Computed values

formula, space group, system, functional, calculated electronic band gap [eV], experiment
AlN, -, -, r²SCAN, 4.9, "band gap = 6.2 eV (wurtzite, 300 K, direct)"
KIn(TeO₃)₂, "Pnma, no. 62", on the r2SCAN structure, HSE06 with spin-orbit coupling, 4.1, -